rhombohedral LiClF6 in R-3, no. 148 was studied in PET-MAD-S 1.6+D3(BJ) (machine-learned potential), where its bulk modulus equals 17 GPa.

trigonal Ba2CaSe3 in P-3m1, no. 164 was studied in SevenNet-0+D3(BJ) (machine-learned potential), where its bulk modulus equals 42 GPa.

tetragonal Zr8W in I4/mmm, no. 139 was studied in DFT-PBEsol, where its bulk modulus equals 98 GPa.

orthorhombic AgZnTe2 in Aem2, no. 39 was studied in PET-OMAD-S (machine-learned potential), where its bulk modulus equals 50 GPa.